Computed values

Crystal & Symmetry & Case & Theory & Remark & Result \\
\hline
strontium tin oxide (SrSnO$_3$) & Imma & (121)-oriented surface, 2 O termination above O, from the bulk band edges & DFT-r2SCAN & - & electron affinity (EA) 4.29 eV \\
3C-carborundum & - & migration of the beryllium interstitial, q = +2 & DFT-HSE06 & this method missed its lab check & migration energy for three-dimensional diffusion 2.63 eV \\